tetragonal ordered Ti4FeZn0.5Cd0.5 (I4/mmm), +1.5% strain along the [001] axis, no transverse cell relaxation | PET-OMat-S (machine-learned potential) | min. optical phonon freq. at Γ (imag. as negative) 96.64 cm-1
orthorhombic ordered Mg0.5Zn0.5S0.25Se0.75 (Pmm2) | PBEsol | direction-averaged optical dielectric constant 5.742 | long-wavelength index of refraction (isotropic average) 2.396